- Ga interstitial in a-W64B20N16, seeded in the largest open-volume sites and relaxed, site-averaged: DFT-r2SCAN (remark: a learned potential made the glass) QTAIM charge of Ga at the equilibrium position 0.18 e, Bader atomic volume of Ga in the relaxed resting position 12.2 Å³, magnetic moment of Ga at rest 0 μB, shortest interatomic distance from Ga after relaxation 2.11 Å
- beta-Ga2O3 (space group C2/m), Be on Ga's site next to interstitial H, charge 0, on the Ga site with 4 O at 1.84 to 1.87 Å: DFT-r2SCAN Bader charge of one Ga atom 3.0 Å from the defect center 1.91 e, average partial charge from Bader analysis of 2 gallium atoms 3.6 Å away from the defect center 1.90 e, average partial charge from Bader analysis of 2 oxygen atoms 3.6 Å away from the defect center -1.31 e, Bader charge of one O atom 3.8 Å from the defect center -1.30 e
- 4H-SiC (space group P63mc, hexagonal), C–Ga complex (CSi–GaSi), 4H polytype, charge -1, on the Si site with 4 C at 1.89 to 1.90 Å and the Si site with 4 C at 1.88 to 1.89 Å, atom: Ga with 4 C at 1.98 to 2.03 Å, part of the defect: DFT-r2SCAN ground-state partial charge on gallium from Bader analysis 1.23 e
- Ga_Ta in a-Ta39Al14N47, site average: DFT-r2SCAN (remark: a learned potential made the glass) net atomic charge of Ga from Bader analysis 0.54 e, Bader region volume of the Ga atom 13.9 Å³, Ga magnetic moment 0 μB, shortest interatomic distance from Ga 2.05 Å
- Ga_Ni in a-Ni50Ta50, site average: DFT-r2SCAN (remark: a learned potential made the glass) net atomic charge of Ga from Bader analysis -0.38 e, Bader region volume of the Ga atom 14.0 Å³, Ga magnetic moment 0 μB, shortest interatomic distance from Ga 2.33 Å
- TiSi2 (space group Cmcm), Ga migration by the vacancy mechanism, on Si's site, paired with a vacancy of Si, axes a < c < b: DFT-r2SCAN QTAIM charge of Ga in the ground-state configuration -0.20 e, μ(Ga) in the lowest-energy state 0 μB, relaxation volume in the lowest-energy state -0.9 Å³, shortest Ga-Si distance in the lowest-energy state 2.53 Å, shortest Ga-Ti distance in the lowest-energy state 2.69 Å
- GaP, N–vacancy complex (NP–VP), charge -1, atom: Ga with 1 N at 2.08 Å, 2 P at 2.44 to 2.60 Å and 1 Ga at 2.84 Å, 2.1 Å from the defect: DFT-r2SCAN ground-state partial charge on gallium from Bader analysis 0.69 e, Bader charge difference Δq of Ga (defective minus pristine crystal) -0.11 e
- GaN, Re on the Ga site (ReGa), charge +4, atom: Ga with 4 N at 1.90 to 2.14 Å, 3.3 Å from the defect: DFT-r2SCAN ground-state partial charge on gallium from Bader analysis 1.62 e, Bader charge difference Δq of Ga (defective minus pristine crystal) 0.01 e
- TaN (space group P-6m2, hexagonal), vacancy-assisted Ga migration, substitutional on the N site, paired with V_N: DFT-r2SCAN QTAIM (Bader) net atomic charge of Ga at the saddle point -0.89 e, local magnetic moment on Ga in the transition state 0.04 μB, relaxation volume ΔV_rel at the transition state 15.1 Å³, shortest Ga–Ta separation in the transition-state geometry 2.32 Å, shortest Ga–N separation in the transition-state geometry 2.96 Å
- clean GaAs(110) slab, surface Ga atom (bonded to 3 As, and to O of the adsorbate; 0.2 Å below the adsorbate-free surface's top heavy atom) beside the adsorbed product of the step H2O → OH* + H* (H2O dissociates at a bond to H), surface coverage 0.74 nm⁻²: r2SCAN on r2SCAN+rVV10 geometries (remark: the product may have lower forms) initial-state Bader charge of Ga (no core hole) 1.07 e, Bader charge on core-ionised Ga, counting the hole's positive charge 1.11 e
- Ge(100)-(2×1), with one OH and one H on each dimer, and every OH on the same side of the row, Ga atom (in C2H6Ga; bonded to 2 C, and to 2 O of the surface) of the adsorbed product of the step O-H* + GaMe3 → O-GaMe2* + CH4, coverage 0.78 per nm²: r2SCAN on r2SCAN+rVV10 geometries (remark: the product may have lower forms) initial-state Bader charge of Ga (no core hole) 1.48 e, Bader charge on core-ionised Ga, counting the hole's positive charge 1.80 e, extra electrons in the adsorbate's Bader volumes with the core hole relative to the ground state (overestimate of charge transfer) 0.26
- clean In0.5Ga0.5As(110) slab, surface Ga atom (bonded to 3 As, and to S of the adsorbate; 0.6 Å below the adsorbate-free surface's top heavy atom) beside intact adsorbed EtSH, surface coverage 0.69 nm⁻²: r2SCAN on r2SCAN+rVV10 geometries (remark: the alloy is an ordered stand-in) initial-state Bader charge of Ga (no core hole) 0.74 e, Bader charge on core-ionised Ga, counting the hole's positive charge 0.67 e
- Ti3SiC2 (space group P63/mmc, hexagonal), Ga on the Ti site (GaTi), lowest-energy inequivalent site: DFT-r2SCAN q_Bader(Ga) 1.02 e, local magnetic moment on Ga 0 μB, trace of the relaxation volume tensor 1.1 Å³, d_min(Ga-C) 2.08 Å
- AlN, Ga–Zr complex (GaAl–ZrAl), charge +1, atom: Ga with 4 N at 1.93 to 1.97 Å, part of the defect: DFT-r2SCAN ground-state partial charge on gallium from Bader analysis 1.60 e
- bare β-Si3N4(10-10), Ga atom (in a molecule with no bond to the surface; bonded to 2 C) of intact adsorbed GaMe3, coverage 0.76 per nm²: r2SCAN on r2SCAN+rVV10 geometries (remark: partly dissociated, with a bond stretched by over 18%; at best metastable, as a reacted form is lower) initial-state Bader charge of Ga (no core hole) 1.21 e